Calculated properties

At the GLLB-SC level, Sn₂ZrTiO₆ [#25] ([010] axis strained uniaxially by -1.5%) shows a computed smallest direct gap of 2.892 eV.
At the HSE06 level, YSc₂InN₄ [#25] (under biaxial strain of +2% in the (001) plane) shows a computed smallest direct gap of 1.804 eV.